Computed values

Calculations on Mg2O5Zn3 (No. 8) (lattice fixed to that of Cd2Zn3O5) with evGW@r²SCAN yield a theoretical energy gap of 3.78 eV. In experiments on Zn0.6Mg0.4O (alloy, wurtzite, P63mc), the optical gap is 4.35 eV (film, 298 K, direct-gap plot, excitonic edge, barrier layer, optical transmittance).

Calculations on CsI6SrTl (No. 149) with DFT-LDA (remark: doubtful: it includes the strain energy of another functional's geometry) yield an E_form of -1.28 eV/atom.

With r²SCAN, we obtain for iron monoaluminide (No. 74) (at 2 gigapascals) (remark: without LO-TO splitting) an ω_max(Γ) of 389 cm-1.

With GGA-PBEsol, we obtain for AsBi5Nb5Ta (No. 44) a density of states N(E) averaged over approximately EF ± 0.4 eV of 0.410 states/eV per atom.

With r²SCAN, we obtain for rhombohedral Al4C3 (R-3m) (-4.5% uniaxial strain along [1-100]) an average Poisson strain of 1.029 %.

With r²SCAN, we obtain for InO2Rb (No. 160) a CBM effective mass of 0.30 mₑ.

With GGA-PBEsol, we obtain for Ge2HfNi (No. 129) a minimum optical phonon frequency ω_min at the Γ point (imaginary modes negative) of 88.63 cm-1.

With SevenNet-l3i5 (machine-learned potential), we obtain for BaZnOS (P63mc) (remark: without LO-TO splitting) an ω_max(Γ) of 560 cm-1.